First-principles data

Compound & Space group & Theory & Colour CIELAB (L*) & Colour CIELAB (a*) & Colour CIELAB (b*) & Colour CIELAB (C*) \\
\hline
B20 MnSi & P2$_{1}$3 & r2SCAN & 75 & -3 & 2 & 3 \\
Ni$_{2}$IrPt$_{2}$ & R$\bar{3}$m & r2SCAN & 87 & 1 & 1 & 2 \\
La$_{3}$Ni$_{2}$Si$_{2}$N$_{3}$ & I4/mmm & r2SCAN & 60 & -4 & -6 & 7 \\
Sc$_{5}$Mg$_{2}$RuRh$_{2}$ & P4/mbm & r2SCAN & 78 & 2 & 4 & 5 \\
La$_{2}$AgZn$_{3}$In$_{4}$ & P$\bar{4}$m2 & r2SCAN & 79 & 1 & 2 & 2 \\
SrCdInGa2 & I-4m2 & r2SCAN & 82 & -4 & 2 & 4 \\
ScTa$_{5}$C$_{6}$ & C2/m & r2SCAN & 67 & 13 & 15 & 19 \\
La$_{4}$Bi$_{2}$PSe & P2/m & r²SCAN+rVV10 & 65 & -3 & -3 & 4 \\
ScAg$_{2}$In & P6$_{3}$/mmc & r2SCAN & 77 & -1 & 2 & 3 \\
Tb2RuB6 & Pbam & r2SCAN & 75 & -2 & 2 & 3 \\
Sc$_{2}$Ni$_{3}$Si$_{2}$ & Pbam & r2SCAN & 78 & 1 & 5 & 5 \\
YAg$_{6}$Al$_{6}$ & Immm & r2SCAN & 81 & 3 & -1 & 3 \\
ErCuIn & P$\bar{6}$2m & r2SCAN & 78 & -1 & 4 & 4 \\
SrMgInAl$_{2}$ & Imm2 & r2SCAN & 81 & 4 & -1 & 4 \\
MgAg$_{4}$Zn$_{2}$ & I4/mmm & r2SCAN & 93 & 0.00 & 0.00 & 0.00 \\
SrHf$_{2}$Pt$_{2}$ & I4/mmm & r2SCAN & 69 & 1 & -3 & 3 \\
Y3RuPt2 & Cmmm & r2SCAN & 77 & 1 & 9 & 9 \\
Ca$_{8}$RhAu$_{2}$ & C2/m & r2SCAN & 82 & 0.00 & 4 & 4 \\
LaMgCuSn$_{2}$ & I$\bar{4}$m2 & r2SCAN & 78 & -1 & 3 & 3 \\
Mg$_{8}$In$_{3}$Bi$_{2}$ & Cmmm & r2SCAN & 83 & -2 & -3 & 3 \\
NbV$_{2}$Sn & P4/mmm & r2SCAN & 80 & -2 & 4 & 5 \\
Y$_{3}$InO & Ama2 & r²SCAN+rVV10 & 76 & -1 & 7 & 7 \\
CePaN2 & R-3m & r2SCAN & 61 & 8 & 7 & 11 \\
MgPd$_{6}$In & P$\bar{6}$m2 & r2SCAN & 82 & 0.00 & 3 & 4 \\